Calculated properties

* monoclinic Cd₄SnSeTe₄ [Cm, monoclinic], in the SnGe₄SeTe₄ lattice: PBEsol ⟨dNN⟩ 2.938 Å, mean Cd-site bond distance (CN = 6) 2.955 Å
* NaBiZr2O6 [R3], at 4 GPa: LDA V/N 12.8 Å³/atom
* cubic SnSrO₃ [Pm3̄m, cubic], pressure: 4 GPa: PBEsol calculated Eg 1.58 eV; vs experiment: SnSrO3 (Pnma): optical gap = 3.88 eV (298 K, direct allowed transition, undoped, UV-visible absorption)
* monoclinic AlGaO₃ [Cm, monoclinic], -2% [001] uniaxial strain: PBEsol energy difference ΔE with respect to the unstrained lattice 3.238 meV per atom, uniaxial stress (+ tensile, − compressive) -4.965 GPa
* SnMoS4 [P21/m], -0.5% biaxial strain in the (001) plane: RPBE D(E) averaged from about 0.4 eV below to about 0.4 eV above EF 0.245 states/eV per atom
* TaNb2CN2 [Imm2], +1.5% biaxial strain in the (001) plane: r2SCAN D(E) averaged from about 0.2 eV below to about 0.2 eV above EF 0.287 states/eV per atom, energy difference ΔE with respect to the unstrained lattice 8.142 meV per atom, average in-plane stress (tensile positive) 7.982 GPa
* trigonal ordered Ga₀.₆₂₅Al₀.₃₇₅Se [P3m1, trigonal], under biaxial strain of +2% in the (0001) plane: PBE+D3(BJ) unit-cell parameter a 3.835 Å, c-axis lattice parameter 31.68 Å, D_calc 4.367 g/cm3, ⟨dNN⟩ 2.486 Å, d_min(Ga–first shell) 2.453 Å, largest Ga–ligand distance in the first coordination shell 2.505 Å
* hexagonal TaTiN₂ [P6̄m2, hexagonal], pressure: 2 GPa: PBEsol D(E) averaged from about 0.2 eV below to about 0.2 eV above EF 0.432 states/eV per atom, mean Fermi speed 3.925 10⁵ m/s